Calculated properties

* monoclinic K$_2$Zn$_3$Cl$_8$ [C2/m, #12]: r2SCAN+rVV10 shifted to the HSE06 gap refractive index at 48° from [001] at a wavelength of 589 nm 1.67, refractive index along the b axis at 589 nm 1.69, principal refractive index at 589 nm (23° from a) 1.73
* Zr3RhAu2Al3 [P-62m]: r²SCAN interband ε$_2$ at 3 eV 11, interband ε$_2$ at 5 eV 9.3
* rhombohedral Tl$_2$NiHfO$_6$ [R3, #146]: r2SCAN+U electron effective mass m* 0.31 m₀
* Ac2CoScO6 [C2/m]: r2SCAN+U ⟨q$_{Bader}$⟩(Co) 1.52 e, ⟨q$_{Bader}$⟩(Sc) 2.03 e, ⟨q$_{Bader}$⟩(Ac) 2.27 e, ⟨q$_{Bader}$⟩(O) -1.35 e
* MnGaNbO6 [P42nm]: r2SCAN+U hull distance 33 meV per atom, volumetric mass density 5.61 g/cm3
* orthorhombic ZrNi$_6$Al$_6$ [Immm, #71]: r²SCAN mean atoms-in-molecules (AIM) basin volume for Zr 14.6 Å³, mean atoms-in-molecules (AIM) basin volume for Ni 17.0 Å³, mean atoms-in-molecules (AIM) basin volume for Al 8.6 Å³
* orthorhombic La$_3$Mg$_3$Al$_8$ [Immm, #71]: r²SCAN width of the hyperbolic frequency range 0.00 eV, average interband ε₂ between 800 and 2500 nm 42
* Pd3Ag8 [C2/m]: r²SCAN L* (CIELAB colour) 80, CIELAB red-green coordinate a* 1, b* 6, CIE 1976 a,b chroma 6
* monoclinic Ca$_2$Zn$_2$Sb$_3$ [C2/m, #12]: r2SCAN+rVV10 distance between the nearest zinc and antimony atoms 2.67 Å, distance between the nearest calcium and antimony atoms 3.13 Å
* monoclinic Rb$_2$CeUS$_4$ [P2/m, #10]: r2SCAN+rVV10 E$_{form}$ -1.94 eV per atom
* orthorhombic LiTiO(PO$_4$): r²SCAN V$_{zz}$ at the Li nucleus 0.103 ×10²¹ V/m², asymmetry parameter η of the Li EFG tensor 0.58, magnitude of the Li quadrupole coupling constant 0.100 MHz, highest ν$_{NQR}$(Li) 0.053 MHz, V$_{zz}$ at the Ti nucleus -4.50 ×10²¹ V/m², asymmetry parameter η of the Ti EFG tensor 0.04
* tetragonal Ti$_2$Te [I4/mmm, #139]: HSE06 calculated band gap 0.00 eV
* Ti7Br16 [P21/c]: r2SCAN+U+rVV10 effective valence band density of states (300 K) 6.4e+20 cm^-3, energy separation to the next valence band of the same spin 0.00 eV, E$_{VBM}$ − E$_{VBM}$(opposite spin) 0.20 eV
* rhombohedral K$_3$Sc$_3$TcO$_8$ [R$\bar{3}$m, #166]: r²SCAN energy separation to the next valence band of the same spin 0.09 eV
* monoclinic TlAsCl$_4$ [P2$_1$/c, #14]: r2SCAN+rVV10 mean atomic volume 28.6 Å^3/atom
* orthorhombic Mg$_2$ZrIr$_2$ [Cmmm, #65]: r²SCAN real relative permittivity (n² − k²) at 633 nm -0.52, ε″(633 nm) 27